Simulation summary

Ca₃O₆Sc₂ in I4/mmm, no. 139, constrained to the Ca₃Ga₂O₆ lattice | HSE06 hybrid DFT | computed E_gap: 4.51 eV
CO₂ in R-3c, no. 167, under 2 GPa | DFT-LDA | computed E_gap: 6.63 eV
RuRh2In3 in P4/mmm | optPBE-vdW | computed E_gap: 0.00 eV
H₆MnNaRb₂ in P-3m1, no. 164 | HSE06 hybrid DFT | computed E_gap: 2.54 eV
Ga6TeSe2S3 in P3m1, +1% uniaxial strain along [1-100] | HSE06+D3 | computed E_gap: 0.80 eV
Nb₂PtSe₆ in C2/m, no. 12, under biaxial strain of -1.6% in the (010) plane | GFN1-xTB (tight binding) | computed E_gap: 0.00 eV
HoNaO₂ in R-3m, no. 166 | DFT (PBEsol) | computed E_gap: 0.38 eV
C5H8O3 in C2/c | DD-r2SCANH | computed E_gap: 11.04 eV